DFT results

compound	symmetry	system	theory	remark	highest Γ-point phonon frequency [cm-1]
PdGeTe	F-43m	-	HSE06	without LO-TO splitting	130
Ra2LaSbO6	R-3	under uniaxial strain of +1.5% in the [11-20] direction, other dimensions fixed	PBEsol	without LO-TO splitting	687